Compound	Symmetry	Case	Method	Remark	Computed energy band gap [eV]
Y2LuScO6	P-6m2	(11-20) surface, 7.2 Å film	SCAN+rVV10	-	3.21
CaAgF3	R3c	(11-20) surface, 11.9 Å film	DFT-r2SCAN	-	2.70
Y2ZrZn3	P-3m1	(10-10) surface, 12.6 Å film	DFT-r2SCAN	-	0.00
Li2CaI4	C2/m	(110)-oriented surface, 8.6 Å film	DFT-HSE06	-	4.94
Ba2CaFeO6	Fm-3m	(110)-oriented surface, 5.8 Å film	DFT-r2SCAN	-	0.00
YSc2Al6	P6/mmm	(10-10) surface, 13.4 Å film	DFT-HSE06	-	0.00
Ga2GeSe	I-42d	-	evGW0@PBEsol	-	1.20
Ta2WMoC4	P3m1	(11-20)-oriented surface, 5.9 Å film	DFT-r2SCAN	-	0.00
LaAu2In	P6_3/mmc	-	DFT-HSE06	-	0.00
SrMg2Pt	Cmcm	(001)-oriented surface, 8.1 Å film	DFT-HSE06	-	0.00
UCuBi2	P4/nmm	(100)-oriented surface, 9.0 Å film	DFT-PBEsol	not the ground state	0.00
K2NaCdF6	I4/m	(100) surface, 6.0 Å film	HISS	-	0.00